Simulation summary

We ran LDA on Al₂SnFe₃ (P4/mmm, No. 123) and found that its net spin moment is 0.2 μB/atom.
We ran r2SCAN on CuCsSe (Cmcm, No. 63) (-1.2% uniaxial strain along [100]) (remark: without LO-TO splitting) and found that its highest phonon wavenumber at q = 0 (without LO–TO splitting) is 331 1/cm.